{"compound": "Ca2Bi", "space_group": "I4/mmm", "method": "GGA-PBEsol", "computed E_gap [eV]": 0.00}
{"compound": "MnP-type palladium monogermanide", "method": "PET-OMAD-S (machine-learned potential)", "formation energy from the elements [eV atom⁻¹]": -0.52}
{"compound": "AuBiPCl", "space_group": "R3m", "method": "rSCAN", "computed E_gap [eV]": 0.00}
{"compound": "RuPtNi₂Ge₄", "space_group": "Pm", "method": "LDA", "average DOS within approximately ±0.4 eV of the Fermi level [states/eV per atom]": 0.358}